{"compound": "Ga2Cu2SSe3", "space_group": "No. 5", "method": "PET-OMat-S (machine-learned potential)", "E_f [eV/atom]": -0.50}
{"compound": "In2PdCuAg4", "space_group": "No. 25", "method": "r2SCAN meta-GGA", "E_f [eV/atom]": -0.11}
{"compound": "SnZn8SiGe2", "space_group": "No. 139", "method": "optB88-vdW", "remark": "doubtful: it includes the strain energy of another functional's geometry", "E_f [eV/atom]": 0.15}
{"compound": "HfSi3C2Ge2", "space_group": "No. 156", "method": "r2SCAN meta-GGA", "remark": "doubtful: it includes the strain energy of another functional's geometry", "E_f [eV/atom]": 0.16}
{"compound": "SbTaSe4", "space_group": "Cmmm", "method": "DFT (PBEsol)", "E_f [eV/atom]": -0.30}
{"compound": "PbVO3", "space_group": "P4mm", "method": "DFT (PBE)", "remark": "doubtful: it includes the strain energy of another functional's geometry", "E_f [eV/atom]": -1.83}
{"compound": "TaHfC2", "space_group": "No. 123", "method": "TPSS", "E_f [eV/atom]": -0.94}
{"compound": "WMo3N4", "space_group": "P63mc", "method": "WC", "remark": "doubtful: it includes the strain energy of another functional's geometry", "E_f [eV/atom]": -0.79}